Calculated properties

compound, space group, system, functional, remark, result
Li2 Nb1 O3(010), "C2/m, monoclinic", thickness t = 13.2 Å, HSE12+SOC, -, ionisation energy 4.6 eV
low-pressure Mg₃BN₃, -, -, PBE0, -, computed widest DOS gap near the Fermi level EF 3.306 eV; computed energy gap between occupied and unoccupied states 3.306 eV
Al2 Fe5(0001), "R3̄m, rhombohedral", thickness t = 11.6 Å, PET-OMat-S (machine-learned potential), -, surface energy per unit area 2.4 J m-2
La1 Pt2 Zn2, "P2/m, monoclinic", -, r²SCAN, -, "near-Fermi-level density of states (DOS, window half-width ≈ 0.4 eV) 0.450 states/eV per atom"
Al1 F6 Gd1, "Fm3̄m, cubic", -, GGA-PBEsol, doubtful, hole conductivity effective mass (directional harmonic mean) 4.639 mₑ
Ca1 Cu2 S2(112̄0), "P3̄m1, trigonal", thickness t = 7.7 Å, EV93, -, ionisation energy 3.5 eV
As2 Ca1 Co1 Ru1(100), "I4̄m2, tetragonal", thickness t = 5.9 Å, HSE12s, doubtful: the cell's symmetry or starting geometry may have kept it from a lower structure, E_vac − EF 4.0 eV
P2 Pt4 Sb4 Sr1, "Cc, monoclinic", -, r²SCAN, -, average distance d_avg from Sb to the 4 nearest atoms 2.653 angstrom; average distance d_avg from P to the 4 nearest atoms 2.462 angstrom
Al1 Ca1 Pt2 Sc1, "I4̄m2, tetragonal", "neutral point defect Ca_Sc, 45-atom supercell", HSE, -, "near-Fermi-level density of states (DOS, window half-width ≈ 0.4 eV) 0.419 states/eV per atom"
B2 Ir1(100), "Pmmn, orthorhombic", thickness t = 7.8 Å, HSE12s, doubtful: it includes the strain energy of another functional's geometry, surface energy per unit area 2.0 J m-2
In1 Pr2 Pt2, "P4/mbm, tetragonal", -, PET-OMat-S (machine-learned potential), -, formation energy -1.0 eV per atom
Au1 In2 Ni1(112̄0), "P3̄m1, trigonal", thickness t = 4.2 Å, r²SCAN+SOC, doubtful: it includes the strain energy of another functional's geometry, surface energy per unit area 1.0 J m-2
Ag1 Cu1 Li1 Ta1 Te4, "P222, orthorhombic", -, r²SCAN, -, bulk modulus 17 GPa
Mg1 Ni3, "C2/m, monoclinic", "point defect In_Mg (20-fold site), sublattice concentration 1/9", SevenNet-l3i5 (machine-learned potential), -, substitutional energy 0.3 eV
Bi2 Cs5 Cu1(112̄0), "R3̄m, rhombohedral", thickness t = 12.9 Å, HISS+SOC, -, computed Eg^dir 0.317 eV
Al7 Ga2 W2, -, "film with its surfaces parallel to the (010) planes, ~12 Å thick, indexed on the ordered crystal's axes", r²SCAN, -, "near-Fermi-level density of states (DOS, window half-width ≈ 0.2 eV) 0.465 states/eV per atom"